h-boron nitride, oxygen replacing nitrogen (O_N), at the measured lattice, charge 0, spin 1/2, about Cs symmetry, nucleus: B with 2 N at 1.47 Å and 1 O at 1.61 Å, with the most spin | r2SCAN on HSE06 geometries (remark: in a test radical the isotropic part was over 25% off the all-electron value) | isotropic ¹¹B hyperfine coupling a 376 MHz | axial ¹¹B hyperfine coupling b (A∥ = a + 2b) 36.6 MHz
gas-phase conversion of SiH₃N(CH₃)₂ to CH₃N(CH₃)SiH₂SiH₃ via silylation by Si₂H₆ with release of SiH₄ | ωB97M-V//ωB97X-D3(BJ) | Eckart tunneling factor at the highest transition state (100 °C) 1.1 | Eckart tunneling factor at the highest transition state (200 °C) 1 | Eckart tunneling factor at the highest transition state (300 °C) 1 | Eckart tunneling factor at the highest transition state (400 °C) 1
interstitial oxygen in amorphous indium gallium oxide (In:Ga = 1:1), at a site where it rests at charge 0 as a peroxide ion, with O bonded to Ga at 1.90 Å, In at 2.18 Å, In at 2.53 Å, and O bonded to In at 2.13 Å, In at 2.43 Å, Fermi level at the conduction band minimum, against ½O2 | HISS (remark: a learned potential made the glass; not checked against measurements, and a related check on crystals missed; one site in one model) | formation energy (charge 0) 0.98 eV | formation energy (charge -2) -1.64 eV
iodine transfer from adsorbed SiCl₃I to the Si-terminated HfSi(210) surface (b < c < a setting) to form adsorbed SiCl₃ | harmonic transition-state theory on r2SCAN+rVV10//rev-vdW-DF2 (remark: the same calculation in rev-vdW-DF2 missed its lab check on barriers; the barrier may be too low, as DFT didn't follow the whole path; it probably has a faster way to split) | log10 of the backward rate constant in s⁻¹ (300 °C, per site at unit coverages) 3.0 | log10 of the reaction probability per collision from the gas (300 °C) 0.0